| Crystal | System | Functional | Remark | Result |
|---|---|---|---|---|
| clean Ta(110) | surface Ta atom (bonded to 10 Ta, and to O and C of the adsorbate; 0.1 Å above the adsorbate-free surface's top heavy atom; one of 5 alike) beside the adsorbed product of the step W(CO)5* → W(CO)4* + CO* (earlier: W(CO)6 dissociates at its bond to CO), surface concentration Γ = 0.81 nm⁻² | RPBE ΔSCF on r2SCAN+rVV10 geometries | its lab check passed, but had no case like this; the product may have lower forms | EB(Ta 4f7/2) (EF = 0, calibrated to one experimental line) 22.25 eV; XPS chemical shift of Ta 4f7/2 from the substrate component 0.68 eV |
| adsorbate-free cubic-phase TaN(100) with structural distortion | surface Ta atom (bonded to 5 N, and to Cl of the adsorbate; 0.6 Å below the adsorbate-free surface's top heavy atom; one of 4 alike) beside reacted SnCl4 (split into Cl2Sn (on Ta) and 2 × Cl (on Ta)), surface concentration Γ = 0.65 nm⁻² | PBEsol ΔSCF on r2SCAN+rVV10 geometries | its lab check passed, but had no case like this; the thin slab distorts; the surface is metastable, as it has a lower form; the slab is probably too thin, so it may be 0.4 eV off; its calibration, in a metal, may not carry over; other products may be lower | EB(Ta 4f7/2) (EF = 0, calibrated to one experimental line) 23.86 eV |